At the r2SCAN level, the scandium oxide ScO (#59) shows a phonon-limited resistivity at 300 K of 41.0 μΩ cm.